First-principles data

| Crystal | Symmetry | Theory | net magnetization [Bohr magnetons per atom] |
|---|---|---|---|
| Pd₄Hf₃As₄ | Pm, no. 6 | r²SCAN | 0.00 |
| Pb5Cu10Hg3Zn2S20 | C2 | r²SCAN | 0.00 |